First-principles data

formula  symmetry  theory  NN U–Se separation [Å]  NN Pu–Se separation [Å]  NN Na–Se separation [Å]
Na2UPu2Se6  C2/m, No. 12  r²SCAN+rVV10  2.84  2.90  3.01